Simulation summary

[DFT (LDA)] w-AlN:Sc with Sc at 41.7% of cation sites, (0001) thin film under -1% biaxial strain, one quasirandom Al28Sc20N48 supercell, monodomain state (remark: not checked against measurements; functionals disagree widely): effective thin-film piezoelectric coefficient d33,f (substrate-clamped, along the surface normal) = 18.03 pm/V
[DFT (PBEsol)] wurtzite AlN with Mg on 8.33% of the cation sites and Hf on 8.33% of the cation sites, (0001) film at +3% biaxial strain, one quasi-random Al40Mg4Hf4N48 cell, single domain (remark: the same calculation in r2SCAN+rVV10 missed its lab check): effective thin-film piezoelectric coefficient d33,f (substrate-clamped, along the surface normal) = 15.75 pm/V
[DFT (PBEsol)] Y,Ta-codoped polar orthorhombic Hf0.5Zr0.5O2 (Pca2₁) with 6.25% Y and 6.25% Ta on the cation sites, film orientation (001), biaxial strain 0%, alloy model: one Hf14Zr14Y2Ta2O64 SQS, domain state: single, tensor axes: 1 = long axis, 3 = P direction from the fluorite reference (remark: not checked against measurements): effective thin-film piezoelectric coefficient d33,f (substrate-clamped, along the surface normal) = -3.99 pm/V
[DFT (LDA)] wurtzite GaN co-doped with Mg (16.7% of cation sites) and Ti (16.7% of cation sites), (0001) thin film under 0% biaxial strain, one quasirandom Ga32Mg8Ti8N48 supercell, monodomain state (remark: the same calculation in r2SCAN+rVV10 missed its lab check): effective thin-film piezoelectric coefficient d33,f (substrate-clamped, along the surface normal) = 4.24 pm/V
[DFT (r2SCAN)] Ga,Nb-codoped polar orthorhombic Hf0.5Zr0.5O2 (Pca2₁) with 12.5% Ga and 12.5% Nb on the cation sites, at zero stress, single quasirandom Hf12Zr12Ga4Nb4O64 supercell without domain walls, tensor axes: 1 long axis, 3 along P (P = 0 in fluorite) (remark: not checked against measurements; the polar phase is strongly distorted; functionals disagree widely): d33,f of a substrate-clamped film along the c axis = -11.91 pm/V
[DFT (r2SCAN)] w-GaN:In with In at 33.3% of cation sites, (0001) thin film under +1% biaxial strain, one quasirandom Ga32In16N48 supercell, monodomain state (remark: the same calculation in r2SCAN+rVV10 missed its lab check): effective thin-film piezoelectric coefficient d33,f (substrate-clamped, along the surface normal) = 3.44 pm/V
[DFT (LDA)] polar orthorhombic (Pca21) ZrO2 with La on 12.5% of the cation sites and compensating vacancies on 3.12% of the O sites, (001) film at +2% biaxial strain, one quasi-random Zr28La4O62 cell, single domain, axis 1 the long one and 3 along the polarization as counted from fluorite (remark: not checked against measurements; the polar phase is strongly distorted): effective thin-film piezoelectric coefficient d33,f (substrate-clamped, along the surface normal) = -1.93 pm/V
[DFT (r2SCAN)] wurtzite AlN, (0001) film at 0% biaxial strain, single domain (remark: not checked against measurements): effective thin-film piezoelectric coefficient d33,f (substrate-clamped, along the surface normal) = 3.82 pm/V
[DFT (LDA)] Pca2₁ HfO2 with 6.25% Si on the cation sites, at zero stress, single quasirandom Hf30Si2O64 supercell without domain walls, tensor axes: 1 long axis, 3 along P (P = 0 in fluorite) (remark: not checked against measurements): d33,f of a substrate-clamped film along the c axis = -4.46 pm/V
[DFT (r2SCAN)] polar Pca2₁ phase of HfO2 with 6.25 cat.% In and compensating vacancies on 1.56% of O sites, film orientation (001), biaxial strain +2%, alloy model: one Hf30In2O63 SQS, domain state: single, tensor axes: 1 = long axis, 3 = P direction from the fluorite reference (remark: not checked against measurements): effective thin-film piezoelectric coefficient d33,f (substrate-clamped, along the surface normal) = -4.97 pm/V
[DFT (PBEsol)] substoichiometric polar Pca2_1 Hf0.5Zr0.5O2 with uncompensated oxygen vacancies occupying 1.56% of the O sublattice, film orientation (111), biaxial strain +2%, alloy model: one Hf16Zr16O63 SQS, domain state: single, tensor axes: 1 = long axis, 3 = P direction from the fluorite reference (remark: not checked against measurements): effective thin-film piezoelectric coefficient d33,f (substrate-clamped, along the surface normal) = -1.12 pm/V
[DFT (r2SCAN)] polar Pca2₁ phase of Hf0.5Zr0.5O2 with 3.12 cat.% Mg and compensating vacancies on 1.56% of O sites, film orientation (111), biaxial strain -1%, alloy model: one Zr16Hf15MgO63 SQS, domain state: single, tensor axes: 1 = long axis, 3 = P direction from the fluorite reference (remark: not checked against measurements): effective thin-film piezoelectric coefficient d33,f (substrate-clamped, along the surface normal) = -2.79 pm/V